{"compound": "amorphous HfO₂ with 6.7 OH per 100 Å² of surface", "system": "reaction [C6H6N]* + HfCp(OMe)3 → OMe* + [C6H6N]Hf(C5H5)(OMe)2 (HfCp(OMe)3 = (cyclopentadienyl)trimethoxohafnium) at a full inhibitor layer of aniline (bound by aniline + OH* → C6H6N* + H2O; 4.2 per nm²), less one molecule per cell,, supercell area 1.19 nm², p_gas = 10 Pa", "method": "transition-state theory on rev-vdW-DF2//r2SCAN+rVV10", "remark": "not checked against measurements; from a constrained structure, not a true saddle; in the adsorbed product the ligand only bridges to the surface; one patch of a glass that a learned potential made; the products lie above the transition state; with estimated vibrations", "log10 of the net rate per site in s⁻¹, ignoring competing reactions (150 °C)": -12.7, "log10 of the net rate per site in s⁻¹, ignoring competing reactions (250 °C)": -12.1, "log10 of the net rate per site in s⁻¹, ignoring competing reactions (350 °C)": -11.7}